Computed values

| Compound | Case | Functional | Remark | In 3d binding energy relative to the average for indium in the defect-free film [eV] |
|---|---|---|---|---|
| amorphous mixed oxide of indium, gallium and zinc in the atomic proportions 3:1:2 | In atom (with a share of the trapped electrons; neighbours O at 2.12, 2.14, 2.30 and 2.37 Å; nearest metal In at 2.87 Å; 1.69 Å from the defect) at an O vacancy with one H 4.0 Å away (charge -1; as H on metal; the missing O was bonded to 2 In and 2 Zn; the metals nearest to the vacant site are In at 1.3 Å, In at 1.7 Å, In at 2.8 Å, Zn at 3.8 Å and Ga at 3.8 Å) | r2SCAN ΔSCF | not checked against measurements; a learned potential made the glass; metals trap two of the electrons, and in HSE06 such forms are almost never as stable as charge +1; without the cell's charged background, about 0.2 eV higher per unit of positive charge | -0.34 |